SnSb3 [Pmm2], neutral Sb vacancy (next to 6 Sb), 32-atom cell | LDA | near-Fermi-level density of states (DOS, window half-width ≈ 0.4 eV) 0.482 states/eV per atom
rocksalt scandium monosulphide [Fm$\bar{3}$m], In on the Sc site (In$_{\mathrm{Sc}}$), 1 of 27 replaced | r2SCAN | near-Fermi-level density of states (DOS, window half-width ≈ 0.4 eV) 0.487 states/eV per atom
Y$_{6}$As$_{5}$Bi [C2/m] | LDA | near-Fermi-level density of states (DOS, window half-width ≈ 0.4 eV) 0.134 states/eV per atom
Ta4Mo3 [R-3m], Hf substituting for Ta (site 1 of 2), 1 in 16 | AM05 | near-Fermi-level density of states (DOS, window half-width ≈ 0.4 eV) 0.831 states/eV per atom
Ta$_{4}$SiSe$_{8}$ [F$\bar{4}$3m] | HISS | near-Fermi-level density of states (DOS, window half-width ≈ 0.4 eV) 0.496 states/eV per atom
BaCaGa$_{2}$Si$_{2}$ [P6$_{3}$/mmc], neutral Ga-site vacancy (V$_{\mathrm{Ga}}$), 36-atom supercell | HSE06 | near-Fermi-level density of states (DOS, window half-width ≈ 0.4 eV) 0.311 states/eV per atom
Sr$_{3}$Pd$_{4}$Sb$_{4}$ [Pmmm], neutral Pd on the Sb site (Pd$_{\mathrm{Sb}}$) (10-fold site), 33-atom supercell | rMS-RPBEl | near-Fermi-level density of states (DOS, window half-width ≈ 0.4 eV) 0.361 states/eV per atom
Ba$_{4}$In$_{4}$As$_{3}$P [Pm] | PBEsol | near-Fermi-level density of states (DOS, window half-width ≈ 0.4 eV) 0.220 states/eV per atom | mixing enthalpy with respect to Pnma BaInP and Pnma BaInAs 1.260 meV/atom
Co$_{2}$HfSi$_{2}$ [I4/mmm], Ir on the Hf site (Ir$_{\mathrm{Hf}}$), Ir doping level: 20% | PBEsol | near-Fermi-level density of states (DOS, window half-width ≈ 0.4 eV) 0.570 states/eV per atom
Cu$_{2}$ZnSnSe$_{3}$Te [Cm], As on the Te site (As$_{\mathrm{Te}}$), 1 of 4 replaced | rev-vdW-DF2 | near-Fermi-level density of states (DOS, window half-width ≈ 0.4 eV) 0.270 states/eV per atom
Pd$_{3}$In$_{7}$ [Im$\bar{3}$m], Cd on the In site (Cd$_{\mathrm{In}}$) (4-fold site), 1 of 28 replaced | r2SCAN+rVV10 (remark: doubtful) | near-Fermi-level density of states (DOS, window half-width ≈ 0.4 eV) 0.242 states/eV per atom
RhNi$_{3}$Ge$_{4}$ [Pm] | HSE06 | near-Fermi-level density of states (DOS, window half-width ≈ 0.4 eV) 0.222 states/eV per atom
Ca2Ni [Pnma] | r2SCAN | near-Fermi-level density of states (DOS, window half-width ≈ 0.4 eV) 0.784 states/eV per atom
Ba$_{2}$MgPtO$_{6}$ [Fm$\bar{3}$m], Sn on the Mg site (Sn$_{\mathrm{Mg}}$), 1 of 4 replaced | mBEEF | near-Fermi-level density of states (DOS, window half-width ≈ 0.4 eV) 0.597 states/eV per atom
NbMoS$_{2}$Se$_{2}$ [Pmm2], neutral interstitial H atom (H$_{\mathrm{i}}$), 24-atom supercell | rVV10 (remark: doubtful: the cell isn't fully relaxed) | near-Fermi-level density of states (DOS, window half-width ≈ 0.4 eV) 0.439 states/eV per atom
Hf$_{3}$ZrO [P1], neutral Zr-site vacancy (V$_{\mathrm{Zr}}$) (12-fold site), 30-atom supercell | HSE06 | near-Fermi-level density of states (DOS, window half-width ≈ 0.4 eV) 0.408 states/eV per atom